DFT results

* H(ads) on Ru(10-15) precovered with acac (C5H7O2) at 2.4 ligands/nm², 1.69 nm² cell, acac: acetylacetonate: optB88-vdW//rev-vdW-DF2 (remark: the same calculation in rev-vdW-DF2 missed its lab check on clean surfaces) reaction energy of formation from gaseous H₂ -0.49 eV